Simulation summary

At the ωB97M-V//ωB97X-D3(BJ) level, the gas-phase dissociation IF⁻ → I⁻ + F (remark: not checked against measurements) shows a dissociation energy at 0 K of 1.87 eV. According to ωB97M-V//ωB97X-D3(BJ), the gas-phase dissociation SiPh(OMe)⁻ → SiPh + OCH3⁻ (remark: not checked against measurements) has a dissociation energy at 0 K of 3.69 eV. According to ωB97M-V//ωB97X-D3(BJ), the gas-phase dissociation GaH3(NCMe)⁺ → GaH2(NCMe) + H⁺ (NCMe: acetonitrile) (remark: not checked against measurements) has a dissociation energy at 0 K of 8.28 eV. At the ωB97M-V//ωB97X-D3(BJ) level, the dissociation of IrCl3Br⁻ into IrCl2Br⁻ and Cl in the gas phase (remark: not checked against measurements; a ground state's spin is unsure) shows a dissociation energy at 0 K of 3.31 eV. According to ωB97M-V//ωB97X-D3(BJ), the gas-phase dissociation InMe2(SiCl3)⁻ → InMe2⁻ + SiCl3 (remark: not checked against measurements) has a dissociation energy at 0 K of 2.93 eV. At the ωB97M-V//ωB97X-D3(BJ) level, the gas-phase dissociation TaF5(AsH3)⁺ (in loosely held pieces) → TaF4(AsH3)⁺ + F (remark: not checked against measurements) shows a dissociation energy at 0 K of 3.18 eV. At the ωB97M-V//ωB97X-D3(BJ) level, the gas-phase dissociation InCl3(PH3)⁻ (in loosely held pieces) → InCl2(PH3) + Cl⁻ (remark: not checked against measurements) shows a dissociation energy at 0 K of 2.23 eV. According to ωB97M-V//ωB97X-D3(BJ), the gas-phase dissociation SiMe3(NEt2)⁺ → SiMe2(NEt2) + CH3⁺ (remark: not checked against measurements) has a dissociation energy at 0 K of 6.30 eV.